RPBE gives RuAl (Pm-3m) (in tension along [210], other stresses relaxed) (remark: past the first instability in r2SCAN) a true axial stress σ_t under 17.5% tensile strain of 25.7 GPa, a true axial stress σ_t under 18.1% tensile strain of 25.8 GPa, a true axial stress σ_t under 18.8% tensile strain of 25.7 GPa, a true axial stress σ_t under 19.1% tensile strain of 25.2 GPa, a true axial stress σ_t under 19.4% tensile strain of 24.8 GPa and a true axial stress σ_t under 20% tensile strain of 21.7 GPa.
r2SCAN-D4//ωB97X-D3(BJ) predicts that the gas-phase proton-transfer reaction Ni(CH2CHCH2)2 + PH3 → Ni(CH2CHCH2)(PH2) + CH3CHCH2 (remark: the same calculation in ωB97M-V missed its lab check on activation energies; the saddle lies below the separated products) has an enthalpy barrier at 298 K with respect to the free reactants on the singlet potential energy surface of 59.2 kJ mol⁻¹.